compound & space group & theory & remark & computed band gap [eV] \\
\hline
CuY$_3$GeSe$_7$ & P6$_3$ & hybrid DFT (HSE06) & - & 2.06 \\
BaH$_2$Br$_4$ & Fdd2 & hybrid DFT (HSE06) & - & 5.46 \\
Ti$_3$MgLa$_2$Ra$_2$O$_{12}$ & R-3m & hybrid DFT (HSE06) & - & 3.92 \\
Zn$_3$RhNi & Cmcm & DFT (r2SCAN) & - & 0.00 \\
Y$_2$Te$_3$ & C2/m & hybrid DFT (HSE06) & - & 1.13 \\
Ag$_2$Se$_2$O$_7$ & C2/m & hybrid DFT (HSE06) & - & 1.96 \\
Cu$_4$Pd$_3$Ni$_2$ & C2/m & DFT (r2SCAN) & - & 0.00 \\
Pd$_{15}$Mg$_4$Ca & P4/mmm & DFT (r2SCAN) & - & 0.00 \\
FeNaBr$_3$ & Ama2 & hybrid DFT (HSE06) & - & 3.69 \\
Mg4In5Sn & P4/mmm & DFT (r2SCAN) & - & 0.00 \\
InAu$_2$Zr$_3$ & P4/mmm & DFT (r2SCAN) & - & 0.00 \\
Co$_6$Ca$_2$P$_5$ & I4/mmm & DFT (r2SCAN) & - & 0.00 \\
AlFeTeO$_6$ & P-31c & hybrid DFT (HSE06) & - & 3.47 \\
UPbNa$_2$Cl$_8$ & P2/m & hybrid DFT (HSE06) & - & 2.81 \\
C$_{13}$H$_9$CuN$_3$O$_3$S$_2$ & P-1 & hybrid DFT (HSE06) & - & 2.59 \\
Pb$_4$Zn$_2$Si$_3$O$_{15}$S & P2$_1$ & hybrid DFT (HSE06) & - & 4.78 \\
Ni$_{12}$Fe$_3$Ta & P4/mmm & DFT (r2SCAN) & - & 0.00 \\
VPbTlCl$_6$ & P312 & hybrid DFT (HSE06) & - & 2.44 \\
C$_{18}$H$_{20}$N$_8$O$_2$Pt & P-1 & hybrid DFT (HSE06) & - & 3.75 \\
PuAg$_2$LiO$_4$ & P2/m & hybrid DFT (HSE06) & - & 2.50 \\
SrTeO$_3$·H$_2$O & P2$_1$/c & hybrid DFT (HSE06) & - & 5.21 \\
Sr2YGaS5 & Cmc21 & hybrid DFT (HSE06) & - & 2.85 \\
RhCoY$_3$ & P2$_1$/m & DFT (r2SCAN) & - & 0.00 \\
C$_{17}$H$_{11}$BrN$_2$ & P-1 & hybrid DFT (HSE06) & - & 2.35 \\
CrI2F2 & Cmmm & hybrid DFT (HSE06) & - & 0.00 \\
TiTa2W & P4/mmm & DFT (r2SCAN) & - & 0.00 \\
ZrK$_4$S$_4$ & P-1 & r²SCAN+rVV10 & - & 3.51 \\
Mo$_2$Ho$_2$C$_3$ & C2/m & DFT (r2SCAN) & 4f levels left out & 0.00 \\
Kurrol's salt (NaPO$_3$) & P2$_1$/c & hybrid DFT (HSE06) & - & 7.06 \\
BaBAsO5 & P3121 & GW (G₀W₀@r²SCAN) & - & 7.24 \\
GaC$_3$H$_7$S$_2$ & P-1 & hybrid DFT (HSE06) & - & 4.57 \\
RuAg$_3$Br$_2$F$_6$ & C2/m & hybrid DFT (HSE06) & - & 0.90 \\